Q: What does r²SCAN+rVV10 give for a surface Co atom (bonded to 9 Co, and to S of the adsorbate; 0.1 Å above the adsorbate-free surface's top heavy atom; one of 3 alike) beside reacted COS (split into CO (on Co) and S (on Co)) on pristine Co(0001) (coverage 1.19 per nm²) (remark: other products may be lower)?
A: The shortest Co-Co bond distance is 2.42 Å, the longest Co–Co bond length is 2.55 Å and the Co–S bond length to the adsorbate is 2.18 Å.

Q: What does r²SCAN+rVV10 give for the band of the C-C stretch of CH bonded to two C and Ru (mixed with the bend of CH bonded to two C and Ru; the 3rd highest in wavenumber of 3 such; one mode per cell) at the reacting site before the step C5H5* → C5H4* + H* (earlier: Cp is adsorbed alone) on bare Ru(0001) surface (1.0 nm² cell) (remark: such values missed their lab check in r2SCAN+rVV10)?
A: The harmonic frequency ω is 940 cm^-1 and the harmonic frequency ω of the deuterated analog (D for H) is 733 cm^-1.

Task: estimate the transition-state theory on RPBE//r²SCAN+rVV10 result for the reaction AlCl3(g) → AlCl2* + Cl* (dissociative adsorption; AlCl2 goes to the N atom and Cl to the Ga atom) at two top atoms that face each other across a trough (bare Ga and bare N) on clean GaN(10-10) (1.32 nm² cell) (remark: r2SCAN+rVV10 missed its lab check on barriers).
Answer: log10(k/s⁻¹) from the adsorbed state at 700 °C 11.3, log10(k/s⁻¹) from the adsorbed state at 900 °C 11.4 and log10(k/s⁻¹) from the adsorbed state at 1100 °C 11.5

Q: What does rev-vdW-DF2 give for the Ru(C₂H₄)Cl₃ adsorbate on the Al/Ru-terminated RuAl(110) facet (remark: this method missed its lab check)?
A: The formation energy referenced to solid Ru and gas-phase CH₄, HCl and H₂ is -1.43 eV.

Task: estimate the r²SCAN ΔSCF on r²SCAN+rVV10 geometries result for a surface Zr atom (bonded to 6 O, and to O of the adsorbate; 1.6 Å below the adsorbate-free surface's top heavy atom) beside intact adsorbed butanal on hydroxylated monoclinic ZrO2(-111), with 4.5 bridging OH per nm² (coverage 0.75 per nm²) (remark: its lab check passed, but had no case like this; its calibration, in a metal, may not carry over; a bond of the surface opens; less sure for a transition metal in a compound).
Answer: Zr 3d5/2 binding energy (referenced to the vacuum level of the adsorbate-free surface, calibrated to one measured line) 186.04 eV

Task: estimate the HSE06-D3(BJ)//r²SCAN+rVV10 result for the etch step (*Si)3Si(OH) + HBr(g) → (*Si)3SiBr + H2O(g) (HBr replacing OH) on (111) face of silicon with all top-layer atoms singly terminated by OH (1.15 nm² cell) (remark: not checked against measurements; a proton is already shared or passed in the adsorbed state).
Answer: E_ads of the reactant (negative if bound) -0.66 eV

Q: What does r²SCAN molecular dynamics give for one impact of a neutral 80 eV Ar atom on graphite(0001) (incident along the normal, aimed at a point 0.1 Å from the middle of the widest gap between the top atoms, on a line that passes 1.32 Å from C at the top and 1.36 Å from C at the top, slab at 0 K, depths below the host's highest atom, negative above it) (remark: one trajectory, not a mean)?
A: The kinetic energy of the projectile at t = 20.2 fs is 23.24 eV, the kinetic energy of the projectile at t = 26.8 fs is 17.86 eV, the kinetic energy of the projectile at t = 149 fs is 1.72 eV, the kinetic energy of the projectile at t = 324 fs is 1.45 eV, the kinetic energy of the projectile at t = 506.3 fs is 0.63 eV and the kinetic energy of the projectile at t = 699.1 fs is 0.82 eV.

Task: estimate the HSE06 result for F_O-W_Hf in HZO [No. 7] (polar orthorhombic phase, Hf and Zr in alternate (001) planes, charge -1, spin 1, on the O site with 2 Hf and 1 Zr at a mean 2.11 Å, about C1 symmetry, nucleus: F with 1 Zr at 2.29 Å, 1 Hf at 2.30 Å, 1 W at 2.32 Å and 2 O at 2.52 to 2.58 Å, part of the defect, 2.32 Å from the atom with the most spin).
Answer: Voronoi atomic spin population ρ 0.044 electrons, atomic s spin population ρs (PAW sphere) 0.001 electrons and p-projected spin magnetization within the atom's PAW sphere 0.004 electrons

Q: What does HSE06 give for an As dangling bond, one As, one Ga and one In backbond, near the Al₂O₃/In₀.₅Ga₀.₅As(001) interface with As-terminated In₀.₅Ga₀.₅As (1.4 Å into the In0.5Ga0.5As from interface 2, the lower As-terminated (001) face of In0.5Ga0.5As against Al2O3, total charge 0, reaction: As-H + H′2 → As-H′ + HH′) (remark: one path at one site in one model; an end point may not be fully relaxed; more than one step, with one saddle converged; not checked against measurements)?
A: The relative energy of the transition structure (zero: neutral passivated defect alone + gaseous H₂) is 1.09 eV.

Q: What does HISS give for V_Si decorated with H near the a-SiO₂/a-InGaZnO₄ interface (1.8 Å into the amorphous SiO2 from interface 1) (remark: one site in one model; a metastable level in HSE06; includes a wider rearrangement of the stack; the same calculation in HSE06 missed its lab check)?
A: The ε(+1/0) − E_VBM, a-InGaZnO₄ is 2.86 eV and the ε(0/-1) − E_VBM, a-InGaZnO₄ is 2.17 eV.

Q: What does optB88-vdW//rev-vdW-DF2 give for Mo((CH3)3CN)2(N(CH3)2)2 adsorbed on Mo(321) precovered with 5.4 Si per nm² (1.67 nm² cell) (remark: the same calculation in rev-vdW-DF2 missed its lab check on clean surfaces; an adsorbed state may be short-lived; the clean surface was searched harder than the layer)?
A: The adsorption energy difference from the bare surface (positive if weaker) is 1.74 eV.

Task: estimate the PBE0-D3(BJ)//ωB97X-D3(BJ) result for the gas-phase reaction Ti(NH₂)₃F + NH₃ → Ti(NH₂)₄ + HF (remark: the same calculation in ωB97M-V missed its lab check on activation energies; the saddle lies below the separated products).
Answer: enthalpic barrier at 298 K from infinitely separated reactants along the singlet reaction path 66.1 kJ mol⁻¹